Calculated properties

According to r2SCAN, an In atom (with a share of the trapped electrons; neighbours O at 2.13, 2.28 and 2.31 Å; nearest metal In at 3.19 Å; 3.54 Å from the defect) at interstitial H (charge -1; as a hydroxyl; nearest metals Zn at 2.4 Å, Zn at 2.5 Å, In at 2.7 Å, In at 2.7 Å and In at 3.5 Å) in amorphous indium zinc oxide with an atomic In:Zn ratio of 5:1 (remark: not checked against measurements; a learned potential made the glass; it may ionize in a larger cell; metals trap two of the electrons, and in HSE06 such forms are almost never as stable as charge +1; includes a lasting rearrangement of the glass; without the cell's charged background, about 0.2 eV higher per unit of positive charge; with the core hole its sign may differ) has an initial-state In 1s core-level shift (CLS) from the mean In binding energy in the defect-free film of 0.31 eV and an In 1s BE shift (initial state only, same atom, defective minus pristine) of 0.28 eV.
At the r2SCAN level, an In atom (bonded to 5 O; 2.76 Å from the defect) at an O vacancy holding two H (charge +2; as one H on metal and a hydroxyl; the missing O was bonded to 3 In; nearest metals In at 1.9 Å, In at 2.1 Å, In at 2.3 Å, In at 3.1 Å and Ga at 3.3 Å) in non-crystalline In–Ga–Zn oxide with [In]:[Ga]:[Zn] = 2:1:1 (remark: not checked against measurements; a learned potential made the glass; without the cell's charged background, about 0.2 eV higher per unit of positive charge; with the core hole its sign may differ) shows an initial-state In 1s core-level shift (CLS) from the mean In binding energy in the defect-free film of 0.04 eV and an In 1s BE shift (initial state only, same atom, defective minus pristine) of 0.30 eV.
According to r2SCAN, an In atom (bonded to 4 O; to 5 O without the defect; 1.98 Å from the defect) at an O vacancy (charge 0; the missing O was bonded to 3 In; nearest metals In at 1.8 Å, In at 2.0 Å, In at 2.0 Å, Ga at 3.2 Å and In at 3.6 Å) in amorphous indium gallium oxide with an atomic In:Ga ratio of 1:1 (remark: not checked against measurements; a learned potential made the glass; with the core hole its sign may differ) has an initial-state In 1s core-level shift (CLS) from the mean In binding energy in the defect-free film of 0.51 eV and an In 1s BE shift (initial state only, same atom, defective minus pristine) of 0.50 eV.
At the r2SCAN level, an In atom (bonded to 6 O; to 5 O without the defect; 3.06 Å from the defect) at interstitial H (charge -1; as a hydroxyl; nearest metals Ga at 2.3 Å, Ga at 2.5 Å, In at 2.7 Å, Ga at 2.9 Å and In at 3.1 Å) in amorphous indium gallium oxide with an atomic In:Ga ratio of 1:2 (remark: not checked against measurements; a learned potential made the glass; metals trap two of the electrons, and in HSE06 such forms are almost never as stable as charge +1; without the cell's charged background, about 0.2 eV higher per unit of positive charge; with the core hole its sign may differ) shows an initial-state In 1s core-level shift (CLS) from the mean In binding energy in the defect-free film of 0.44 eV and an In 1s BE shift (initial state only, same atom, defective minus pristine) of 0.19 eV.
According to r2SCAN, an In atom (bonded to 5 O; to 6 O without the defect; 2.35 Å from the defect) at an O vacancy (charge 0; the missing O was bonded to 4 In; nearest metals In at 2.0 Å, In at 2.0 Å, In at 2.4 Å, In at 2.7 Å and In at 4.0 Å) in In2O3 (amorphous) (remark: not checked against measurements; a learned potential made the glass; it may ionize in a larger cell; with the core hole its sign may differ) has an initial-state In 1s core-level shift (CLS) from the mean In binding energy in the defect-free film of 0.47 eV and an In 1s BE shift (initial state only, same atom, defective minus pristine) of 0.37 eV.
According to r2SCAN, an In atom (with a share of the trapped electrons; neighbours O at 2.16, 2.23, 2.24, 2.31 and 2.34 Å; nearest metal In at 2.96 Å; 2.6 Å from the defect) at interstitial H (charge -1; as a hydroxyl; nearest metals Zn at 2.4 Å, Zn at 2.4 Å, In at 2.6 Å, In at 2.7 Å and In at 2.9 Å) in amorphous In-Ga-Zn oxide (In:Ga:Zn = 3:1:2) (remark: not checked against measurements; a learned potential made the glass; the structure isn't a minimum in HSE06; it may ionize in a larger cell; metals trap two of the electrons, and in HSE06 such forms are almost never as stable as charge +1; includes a lasting rearrangement of the glass; without the cell's charged background, about 0.2 eV higher per unit of positive charge; with the core hole its sign may differ) has an initial-state In 1s core-level shift (CLS) from the mean In binding energy in the defect-free film of 0.50 eV and an In 1s BE shift (initial state only, same atom, defective minus pristine) of 0.17 eV.
According to r2SCAN, an In atom (bonded to 6 O; 3.88 Å from the defect) at an O vacancy holding one H (charge +1; as H on metal; the missing O was bonded to 1 In and 3 Zn; nearest metals Zn at 2.0 Å, Zn at 2.1 Å, Zn at 2.4 Å, In at 2.5 Å and In at 3.0 Å) in non-crystalline In–Ga–Zn oxide with [In]:[Ga]:[Zn] = 3:1:1 (remark: not checked against measurements; a learned potential made the glass; without the cell's charged background, about 0.2 eV higher per unit of positive charge; with the core hole its sign may differ) has an initial-state In 1s core-level shift (CLS) from the mean In binding energy in the defect-free film of -0.13 eV and an In 1s BE shift (initial state only, same atom, defective minus pristine) of 0.13 eV.
At the r2SCAN level, an In atom (bonded to 5 O and 2 H; to 6 O without the defect; 2.17 Å from the defect) at an O vacancy holding two H (charge 0; as two H on metals; the missing O was bonded to 3 In and 1 Ga; nearest metals In at 2.2 Å, In at 2.2 Å, In at 2.2 Å, Ga at 2.3 Å and In at 3.1 Å) in non-crystalline In–Ga–Zn oxide with [In]:[Ga]:[Zn] = 4:1:1 (remark: not checked against measurements; a learned potential made the glass; with the core hole its sign may differ) shows an initial-state In 1s core-level shift (CLS) from the mean In binding energy in the defect-free film of 0.32 eV and an In 1s BE shift (initial state only, same atom, defective minus pristine) of 0.49 eV.
According to r2SCAN, an In atom (bonded to 6 O; to 5 O without the defect; 2.55 Å from the defect) at an O vacancy (charge +2; the missing O was bonded to 2 In and 2 Zn; nearest metals Zn at 2.1 Å, In at 2.1 Å, In at 2.5 Å, Zn at 2.7 Å and Zn at 3.3 Å) in non-crystalline In–Ga–Zn oxide with [In]:[Ga]:[Zn] = 1:1:2 (remark: not checked against measurements; a learned potential made the glass; without the cell's charged background, about 0.2 eV higher per unit of positive charge; with the core hole its sign may differ) has an initial-state In 1s core-level shift (CLS) from the mean In binding energy in the defect-free film of 0.41 eV and an In 1s BE shift (initial state only, same atom, defective minus pristine) of 0.27 eV.
At the r2SCAN level, an In atom (bonded to 5 O; 2.98 Å from the defect) at interstitial H (charge +1; as a hydroxyl; nearest metals Zn at 2.2 Å, Zn at 2.4 Å, Zn at 2.5 Å, In at 2.6 Å and In at 2.7 Å) in amorphous indium zinc oxide with an atomic In:Zn ratio of 1:1 (remark: not checked against measurements; a learned potential made the glass; includes a lasting rearrangement of the glass; without the cell's charged background, about 0.2 eV higher per unit of positive charge; with the core hole its sign may differ) shows an initial-state In 1s core-level shift (CLS) from the mean In binding energy in the defect-free film of 0.18 eV and an In 1s BE shift (initial state only, same atom, defective minus pristine) of 0.06 eV.
At the r2SCAN level, an In atom (bonded to 5 O and 1 H; to 6 O without the defect; 1.98 Å from the defect) at an O vacancy holding one H (charge +1; as H on metal; the missing O was bonded to 3 In and 1 Ga; nearest metals In at 2.2 Å, Ga at 2.3 Å, In at 2.3 Å, In at 2.7 Å and Ga at 3.6 Å) in amorphous InGaZnO4 (remark: not checked against measurements; a learned potential made the glass; without the cell's charged background, about 0.2 eV higher per unit of positive charge; with the core hole its sign may differ) shows an initial-state In 1s core-level shift (CLS) from the mean In binding energy in the defect-free film of -0.10 eV and an In 1s BE shift (initial state only, same atom, defective minus pristine) of 0.20 eV.
At the r2SCAN level, an In atom (bonded to 5 O; 3.20 Å from the defect) at interstitial H (charge -1; as H on metal; nearest metals In at 1.9 Å, In at 1.9 Å, Ga at 2.8 Å, Ga at 2.9 Å and In at 3.2 Å) in non-crystalline In–Ga–Zn oxide with [In]:[Ga]:[Zn] = 4:2:3 (remark: not checked against measurements; a learned potential made the glass; usually not the lowest form at this charge; without the cell's charged background, about 0.2 eV higher per unit of positive charge; with the core hole its sign may differ) shows an initial-state In 1s core-level shift (CLS) from the mean In binding energy in the defect-free film of -0.21 eV and an In 1s BE shift (initial state only, same atom, defective minus pristine) of -0.12 eV.
According to r2SCAN, an In atom (bonded to 6 O; 3.90 Å from the defect) at interstitial H (charge +1; as a hydroxyl; nearest metals Zn at 2.4 Å, In at 2.7 Å, Ga at 2.8 Å, In at 2.8 Å and Zn at 3.0 Å) in amorphous In-Ga-Zn oxide (In:Ga:Zn = 5:1:3) (remark: not checked against measurements; a learned potential made the glass; without the cell's charged background, about 0.2 eV higher per unit of positive charge; with the core hole its sign may differ) has an initial-state In 1s core-level shift (CLS) from the mean In binding energy in the defect-free film of 0.21 eV and an In 1s BE shift (initial state only, same atom, defective minus pristine) of 0.01 eV.
At the r2SCAN level, an In atom (bonded to 5 O; 3.83 Å from the defect) at an O vacancy (charge 0; the missing O was bonded to 1 In, 1 Ga and 1 Zn; nearest metals Ga at 1.4 Å, In at 1.8 Å, Zn at 2.5 Å, In at 3.5 Å and In at 3.5 Å) in amorphous In-Ga-Zn oxide (In:Ga:Zn = 1:1:4) (remark: not checked against measurements; a learned potential made the glass; with the core hole its sign may differ) shows an initial-state In 1s core-level shift (CLS) from the mean In binding energy in the defect-free film of 0.37 eV and an In 1s BE shift (initial state only, same atom, defective minus pristine) of 0.01 eV.
At the r2SCAN level, an In atom (bonded to 5 O and 1 H; to 5 O without the defect; 2.13 Å from the defect) at an O vacancy holding two H (charge +2; as one H on metal and a hydroxyl; the missing O was bonded to 4 In; nearest metals In at 2.1 Å, In at 2.2 Å, In at 2.3 Å, In at 2.3 Å and In at 3.4 Å) in non-crystalline In–Ga–Zn oxide with [In]:[Ga]:[Zn] = 10:1:1 (remark: not checked against measurements; a learned potential made the glass; without the cell's charged background, about 0.2 eV higher per unit of positive charge; with the core hole its sign may differ) shows an initial-state In 1s core-level shift (CLS) from the mean In binding energy in the defect-free film of 0.53 eV and an In 1s BE shift (initial state only, same atom, defective minus pristine) of 0.44 eV.
At the r2SCAN level, an In atom (bonded to 5 O; 3.06 Å from the defect) at interstitial H (charge -1; as H on metal; nearest metals In at 1.9 Å, In at 1.9 Å, In at 3.1 Å, Zn at 3.1 Å and Zn at 3.2 Å) in amorphous indium zinc oxide with an atomic In:Zn ratio of 1:2 (remark: not checked against measurements; a learned potential made the glass; usually not the lowest form at this charge; without the cell's charged background, about 0.2 eV higher per unit of positive charge; with the core hole its sign may differ) shows an initial-state In 1s core-level shift (CLS) from the mean In binding energy in the defect-free film of 0.05 eV and an In 1s BE shift (initial state only, same atom, defective minus pristine) of -0.09 eV.